Simulation summary

Task: estimate the HSE06 ΔSCF on r2SCAN+rVV10 geometries result for a C atom (in C10H24N3W; bonded to 3 H and C; 2.3 Å above the adsorbate-free surface's top heavy atom; one of 3 alike) of the adsorbed product of the step O-H* + W(NtBu)2(NMe2)2 → O-W(NtBu)2(NMe2)* + HNMe2 on hydroxylated (-111) surface of monoclinic HfO2 with 2.3 terminal and 2.3 bridging OH groups per nm² (at a coverage of 0.76/nm²) (remark: its lab check passed, but had no case like this; the product may have lower forms).
Answer: core-level C 1s binding energy (from the vacuum level of the adsorbate-free surface, calibrated to one measured line) 289.34 eV

Task: estimate the r2SCAN ΔSCF on r2SCAN+rVV10 geometries result for a C atom (in a molecule with no bond to the surface; bonded to H and 2 N; C-N 1.32 to 1.35 Å) of intact adsorbed 1,2,4-triazole on Si(100)(2×1) with 0.5 ML OH and 0.5 ML H paired on each dimer, with OH confined to one side of the row (at a coverage of 0.85/nm²) (remark: the surface is metastable, as it has a lower form).
Answer: core-level C 1s binding energy (from the vacuum level of the adsorbate-free surface, calibrated to one measured line) 291.01 eV

Q: What does HSE06 ΔSCF on r2SCAN+rVV10 geometries give for a C atom (bonded to H, N and C; one of 2 alike) of intact adsorbed pyridine on hydroxylated α-Al2O3(0001) surface with 5.1 terminal and 5.1 bridging OH groups per nm² (at a coverage of 0.73/nm²) (remark: a bond of the surface opens)?
A: The core-level C 1s binding energy (from the vacuum level of the adsorbate-free surface, calibrated to one measured line) is 292.24 eV.

Q: What does HSE06 ΔSCF on r2SCAN+rVV10 geometries give for a C atom (in C8H19HfN2O2; bonded to 3 H and N; one of 2 alike) of the adsorbed product of the step O-Hf(NEtMe)3* + AcOH → O-Hf(NEtMe)2(OAc)* + HNEtMe (earlier: Hf(NEtMe)4 binds at O-H and loses NEtMe as HNEtMe) on α-cristobalite SiO2(101) with 4.9 single silanols per nm² (coverage 0.61 per nm²) (remark: its lab check passed, but had no case like this; the product may have lower forms)?
A: The core-level C 1s binding energy (from the vacuum level of the adsorbate-free surface, calibrated to one measured line) is 290.58 eV.

Q: What does PBEsol ΔSCF on r2SCAN+rVV10 geometries give for a C atom (in C2H6Al; bonded to 3 H and Al; one of 2 alike) of the adsorbed product of the step AlHMe2 → AlMe2* + H* on bare Cu(111) (coverage 1.14 per nm²) (remark: its lab check passed, but had no case like this; the product may have lower forms)?
A: The core-level C 1s binding energy (from the Fermi level, calibrated to one measured line) is 283.08 eV.

Q: What does r2SCAN ΔSCF on r2SCAN+rVV10 geometries give for a C atom (in C12H29N3Ta; bonded to 2 H, N and C; one of 4 alike) of the adsorbed product of the step O-H* + Ta(NtBu)(NEt2)3 → O-Ta(NtBu)(NEt2)2* + HNEt2 on hydroxylated monoclinic ZrO2(001), with 7.5 bridging OH per nm² (coverage 0.93 per nm²) (remark: its lab check passed, but had no case like this; the product may have lower forms)?
A: The core-level C 1s binding energy (from the vacuum level of the adsorbate-free surface, calibrated to one measured line) is 290.19 eV.

Task: estimate the PBEsol ΔSCF on r2SCAN+rVV10 geometries result for a C atom (bonded to 3 H and Pt; C-Pt 1.99 Å) of intact adsorbed Pt(MeCp)Me3 on bare (0001) β-Si3N4 (at a coverage of 0.67/nm²) (remark: its lab check passed, but had no case like this; the surface is metastable, as it has a lower form; partly dissociated, with a bond stretched by over 18%; at best metastable, as a reacted form is lower).
Answer: core-level C 1s binding energy (from the vacuum level of the adsorbate-free surface, calibrated to one measured line) 290.92 eV